At the r2SCAN on HSE06 geometries level, La_Hf–F_O in monoclinic HfO₂ (charge +1, spin 1/2, on the O site with 3 Hf at a mean 2.08 Å, about C1 symmetry, nucleus: F with 2 Hf at 2.08 to 2.23 Å and 1 La at 2.32 Å, part of the defect, 3.11 Å from the atom with the most spin) (remark: in a test radical the isotropic part was over 25% off the all-electron value) shows an a_iso(¹⁹F) of -0.19 MHz and a ¹⁹F dipolar hyperfine coupling T (A∥ = A_iso + 2T) of 1.06 MHz.
At the DD-PBE0 on HSE06 geometries level, Ga_Al–F_O in theta-Al₂O₃ (charge 0, spin 1/2, on the Al site with 4 O at a mean 1.77 Å and the O site with 3 Al at a mean 1.83 Å, about Cs symmetry, nucleus: F with 2 Al at 1.85 Å, part of the defect, 2.21 Å from the atom with the most spin) (remark: this charge is never the stable one) shows an a_iso(¹⁹F) of 1520 MHz, a ¹⁹F dipolar hyperfine coupling T (A∥ = A_iso + 2T) of 113 MHz and a Voronoi atomic spin population ρ of 0.123 electrons.